Computed values

HSE gives NaLaTe2 (R-3m, No. 166) a calculated least direct gap of 2.81 eV.
VASP (PBEsol with hybrid band edges) predicts that CuBr:Li ([Li] = 10^15.1 cm⁻³, growth temperature 280 °C, anion share 1) (remark: a lower limit) has a log10 of the solubility per cm³ of 21.50.
r²SCAN predicts that calcite-type ZnCO3 has a density of 4.46 g/cm³, an energy above competing phases of -101 meV/atom and a cohesive energy of 5.10 eV/atom. In the lab, it shows a density of 4.43 g/cm³ (smithsonite, calcite type, specific gravity).
r²SCAN gives the (102) face of AcNiGe2 (Pmmn, No. 59) (spin-paired calculation) a surface energy of 1.00 J/m2.
Our DFT code (PBEsol) predicts that Si: the Si(001) surface with 1 B, 2 Cl and 3 Si added, structure e416d8 has an energy from the start of -2.93 eV.
PBE-D3(BJ) predicts that SiO2 with the GME topology at 250 K and 1 bar has an energy above the quartz form of 13.7 kJ/mol per T.
GGA-PBE gives Na2ThP2 (P-3m1) a formation energy of -0.88 eV/atom.
HSE gives UTeO6 (R-3, No. 148) a calculated least direct gap of 3.39 eV.